Computed values

SrInSn4 (Immm) was studied in DFT-r2SCAN, where its electronic density of states near the Fermi level (within about 0.2 eV) equals 0.383 states/eV per atom.
Within MS1, the (100) face of LaRh2SbAs (P4/nmm) (t_film = 8.8 Å) is found to have an electronic density of states near the Fermi level (within about 0.2 eV) of 0.521 states/eV per atom.
Within DFT-r2SCAN, the (001) surface of Sc8Ta (I4/mmm) (9.0 Å film) is found to have an electronic density of states near the Fermi level (within about 0.2 eV) of 1.474 states/eV per atom.
Within DFT-HSE06, the (001) face of InSn3Bi (P21/m) (t_film = 8.7 Å) is found to have an electronic density of states near the Fermi level (within about 0.2 eV) of 0.461 states/eV per atom.